Calculated properties

At the PET-OMAD-S (machine-learned potential) level, Ag5In in P4/mmm, tetragonal shows an E_form of 0.02 eV per atom. According to AM05, Ta2Nb2MoP5 in P-6m2, hexagonal has an E_form of -0.99 eV per atom. According to WC, Sn2GePb7 in R3m, rhombohedral (remark: doubtful: it includes the strain energy of another functional's geometry) has an E_form of 0.28 eV per atom. At the GGA-PBEsol level, ordered Sn0.25Ge1.75Pb in P3m1, trigonal shows an E_form of 0.27 eV per atom. At the GGA-PBEsol level, CuInAl3GaO8 in R3m, rhombohedral shows an E_form of -2.27 eV per atom. According to r2SCAN+D4, BiSbO3 in Pna21, orthorhombic (remark: doubtful: it includes the strain energy of another functional's geometry) has an E_form of -1.39 eV per atom. At the DFT-LDA level, Ba2Sr2Ag in P4/mmm shows an E_form of -0.06 eV per atom. According to HSE06 hybrid DFT, CdZn2SSe2 in I-4m2, tetragonal has an E_form of -0.83 eV per atom. According to r2SCAN meta-GGA, ordered Sr0.5Ca0.5SnS2 in P2/m, monoclinic has an E_form of -1.40 eV per atom. At the r2SCAN meta-GGA level, Zn4CuSi in P4/mmm, tetragonal shows an E_form of 0.08 eV per atom. According to optPBE-vdW, LiTiRuBi in F-43m, cubic has an E_form of -0.26 eV per atom. At the LAK level, In3PSb2 in I-4m2 (remark: doubtful: it includes the strain energy of another functional's geometry) shows an E_form of -0.31 eV per atom. According to SevenNet-0 (machine-learned potential), Hf3TiN in Pm-3m, cubic has an E_form of -0.82 eV per atom. At the r2SCAN meta-GGA level, Sn4AsBr5 in C2/m, monoclinic shows an E_form of -0.66 eV per atom. According to HSE06 hybrid DFT, ScRhNiCd in F-43m, cubic has an E_form of -0.57 eV per atom. At the DFT-LDA level, ZrGeO4 in I41md, tetragonal shows an E_form of -2.85 eV per atom. At the WC level, NaZnAs in P63/mmc, hexagonal shows an E_form of -0.39 eV per atom. According to GGA-PBEsol, RbBrF2 in P63/mmc has an E_form of -1.85 eV per atom. According to PBEsol+D3, CuIn2AsTe2 in I-4m2 has an E_form of -0.14 eV per atom. According to AM05, ordered AlP0.875As0.125 in F-43m, cubic (remark: doubtful: it includes the strain energy of another functional's geometry) has an E_form of -0.51 eV per atom. According to DFT-LDA, Ca3MgSe4 in Pm-3m, cubic has an E_form of -1.95 eV per atom. At the DFT-LDA level, LuTlS2 in R-3m, rhombohedral (remark: doubtful: it includes the strain energy of another functional's geometry) shows an E_form of -1.51 eV per atom. At the vdW-DF2 level, Co3Ga2Ge in Cmmm shows an E_form of 0.05 eV per atom. According to PET-MAD-S 1.6 (machine-learned potential), HfRuAl2 in F-43m has an E_form of -0.55 eV per atom.